Computed values

A random distribution of Al on the Cu sublattice of tetragonal CuAl₂ (copper dialuminide) (space group I4/mcm) (2.9 per 100 lattice sites, or 9% of the Cu sites) was studied in DFT-PBEsol, where its minimum interatomic distance r_min for Cu-Cu pairs equals 2.40 Å, its minimum Cu–Al nearest-neighbor distance equals 2.37 Å and its minimum interatomic distance r_min for Al-Al pairs equals 2.53 Å.